| compound | symmetry | method | result |
|---|---|---|---|
| Pu2Br2Cl3 | C2/m | r2SCAN+U | number of 6d electrons per plutonium atom in filled states 1.5; number of 5f electrons per plutonium atom in filled states 5.6; DOS-weighted average of E − E_F over occupied Pu 5f states -1.40 eV; number of 4p electrons per bromine atom in filled states 5.3; DOS-weighted average of E − E_F over occupied Br 4p states -4.22 eV; number of 3p electrons per chlorine atom in filled states 5.3 |
| C26H20CoN10S2 | C2/m | r2SCAN+rVV10 | number of 1s electrons per hydrogen atom in filled states 0.7; band center ε_1s − E_VBM of occupied H states -7.67 eV; number of 3p electrons per sulfur atom in filled states 4.4; band center ε_3p − E_VBM of occupied S states -2.39 eV |
| KPb | I4_1/acd | r2SCAN | r2SCAN band gap without spin-orbit coupling 0.71 eV |
| Fe6IrPt | P4/mmm | r2SCAN | absolute value of the spin moment μ_S at the Ir site (SOC included) 0.82 Bohr magnetons; absolute value of the spin moment μ_S at the Pt site (SOC included) 0.55 Bohr magnetons; net spin moment with SOC 18.91 μB per formula unit |